First-principles data

B8 aluminum phosphide by HSE06 → N(E) within ~0.2 eV of EF 0.103 states/eV per atom
Zr3TiP2Se4 (space group Pm) by rev-vdW-DF2 (remark: doubtful) → N(E) within ~0.2 eV of EF 0.416 states/eV per atom
nickel antimonide Ni3Sb (space group Pm-3m) by HSE06 → N(E) within ~0.2 eV of EF 0.636 states/eV per atom, avg. Fermi velocity vF 4.119 10⁵ m/s
WV2SiC4 (space group P3m1) by PBEsol → N(E) within ~0.2 eV of EF 0.584 states/eV per atom, G_VRH 75.45 GPa, aggregate Young's modulus Y (VRH) 203.8 GPa, elastic tensor component C11 332.0 GPa, elastic tensor component C12 158.0 GPa, elastic tensor component C13 175.4 GPa
Zr2NbC2N (space group I4/mmm) by HISS → N(E) within ~0.2 eV of EF 0.222 states/eV per atom
Zr3PdPtNiAl3 (space group P-6) by LDA → N(E) within ~0.2 eV of EF 0.403 states/eV per atom
AuGeTe4 (space group C2/m), under biaxial strain of +2.4% in the (010) plane, other dimensions fixed by PBEsol → N(E) within ~0.2 eV of EF 0.555 states/eV per atom, E(ε) − E(0) 12.71 meV per atom, ⟨σ∥⟩ (tension positive) 2.949 GPa
Re2MoS5Te (space group P3m1) by N12 → N(E) within ~0.2 eV of EF 0.581 states/eV per atom, near-EF spin polarization 11.22 %, largest atomic spin magnetic moment 0.362 Bohr magnetons
Co-Cu-Ag-Al compound Co4CuAgAl2 (space group Cmmm) by r²SCAN → N(E) within ~0.2 eV of EF 0.393 states/eV per atom, near-EF spin polarization -11.28 %, largest atomic spin magnetic moment 1.634 Bohr magnetons
HfMo3N4 (space group I4/mmm), on the lattice of HfTi3N4 by BEEF-vdW → N(E) within ~0.2 eV of EF 0.656 states/eV per atom
ScTiCu4ZnAl (space group P4/mmm) by r²SCAN → N(E) within ~0.2 eV of EF 0.350 states/eV per atom
NiAl3 (space group Pmmm) by PBEsol → N(E) within ~0.2 eV of EF 0.407 states/eV per atom, G_VRH 40.59 GPa, aggregate Young's modulus Y (VRH) 109.2 GPa, VRH Poisson's ratio 0.344, longitudinal acoustic velocity (polycrystalline average) 6.396 km/s, polycrystalline shear wave velocity 3.115 km/s; vs lab value: NiAl3 (Pnma): Young's modulus = 143 GPa
Nb-Ru-Al compound NbRu4Al3 (space group Pmmm) by PBEsol → N(E) within ~0.2 eV of EF 0.581 states/eV per atom, G_VRH 111.2 GPa, aggregate Young's modulus Y (VRH) 287.2 GPa, VRH Poisson's ratio 0.291, longitudinal acoustic velocity (polycrystalline average) 6.588 km/s, polycrystalline shear wave velocity 3.577 km/s
Hf-Ir compound HfIr (space group P4/mmm) by r²SCAN → N(E) within ~0.2 eV of EF 0.688 states/eV per atom, avg. Fermi velocity vF 5.266 10⁵ m/s
W-Ru compound WRu3 (space group Pmmn) by LDA → N(E) within ~0.2 eV of EF 0.985 states/eV per atom
Pd-Ag-Zn compound Pd2Ag2Zn (space group I4/mmm) by HSE06 → N(E) within ~0.2 eV of EF 0.201 states/eV per atom
Ti-Pt-Ni compound TiPtNi2 (space group Cmcm) by SOGGA11 → N(E) within ~0.2 eV of EF 0.351 states/eV per atom
NbPtSi (space group P63mc) by optB88-vdW → N(E) within ~0.2 eV of EF 0.738 states/eV per atom
B5N3Sb2 (space group Imm2) by LDA → N(E) within ~0.2 eV of EF 0.149 states/eV per atom
palladium nickel germanide PdNiGe (space group P4/nmm) by r²SCAN → N(E) within ~0.2 eV of EF 0.161 states/eV per atom
Mg-La-Pd compound Mg2La2Pd (space group I4/mmm) by PBEsol (remark: doubtful) → N(E) within ~0.2 eV of EF 0.853 states/eV per atom
barium hafnium tantalum oxide Ba2HfTaO6 (space group P4/mmm) by HSE06 → N(E) within ~0.2 eV of EF 0.217 states/eV per atom
ZrMoSe3Te (space group P3m1), at a pressure of 4 GPa by rVV10 → N(E) within ~0.2 eV of EF 0.553 states/eV per atom
LuNiSiN (space group P4/nmm) by PBEsol → N(E) within ~0.2 eV of EF 0.311 states/eV per atom, G_VRH 77.97 GPa, aggregate Young's modulus Y (VRH) 202.9 GPa, elastic tensor component C11 208.6 GPa, elastic tensor component C12 143.0 GPa, elastic tensor component C13 126.6 GPa